Computed values

| Formula | Space group | Functional | Result |
|---|---|---|---|
| tetragonal LaCo2Zn2 | I4/mmm, #139 | PBE | volume 17.3 Å³/atom |
| orthorhombic LiTiCl3 | C222, #21 | r2SCAN+U+rVV10 | calculated least direct gap 2.19 eV |
| triclinic SbOSeCl7 | P1, #1 | r2SCAN+D4 | density 2.86 g/cm³; energy above competing phases 16 meV/atom |
| TiVN2 | R-3m | r2SCAN | density 5.68 g/cm³; energy above competing phases 27 meV/atom; cohesive energy 6.35 eV/atom; states at Fermi level 0.12 per eV per atom |